Simulation summary

compound  method  remark  Hirshfeld charge on the Mo in the product [e]
gas-phase reaction of Mo(CH2CHCHCH2)2 with HI giving the oxidative-addition product MoH(CH2CHCHCH2)2I  ωB97X-D3(BJ)  a species has a lower, rearranged form  0.48